First-principles data

| Compound | Symmetry | Theory | Formation enthalpy [eV per atom] | expt. |
|---|---|---|---|---|
| BeCsF₃ | Cmc2₁ | r2SCAN0 | -3.46 | - |
| C₄O₄N₂SBr₂ | C2/c | r2SCAN+D4 | 0.08 | - |
| AgGdGe | P-62m | DFT (r2SCAN) | -0.67 | - |
| MnNaP₂O₇ | C2 | r2SCAN+U | -2.40 | - |
| MoZr₄Si₃ | I4/mcm | DFT (r2SCAN) | -0.81 | - |
| LaPd2Al2 | P4/nmm | DFT-PBEsol | -0.85 | - |
| marcasite lithium superoxide | - | r2SCAN+rVV10 | -1.04 | - |
| KCdSbTe2S | Cmc21 | DFT (r2SCAN) | -0.65 | - |
| Ca3In | Fm-3m | DFT (r2SCAN) | -0.28 | - |
| NbRuNa₂O₆ | C2/m | r2SCAN+rVV10 | -2.10 | - |
| WPbSrO₅ | C2/m | DFT (r2SCAN) | -2.39 | - |
| K2Hf4O9 | R-3m | DFT (r2SCAN) | -3.33 | - |
| Ni₄As₃Se₅ | R3 | DFT (r2SCAN) | -0.30 | - |
| PaTiAs | P4/nmm | DFT (r2SCAN) | -0.75 | - |
| BeCO3 | P4122 | PBE0 | -2.01 | BeCO3 (phase not stated): formation enthalpy = -245 kcal/mol (298.15 K) |
| InSBr (indium sulfide bromide) | P3m1 | r2SCAN+rVV10 | -0.88 | - |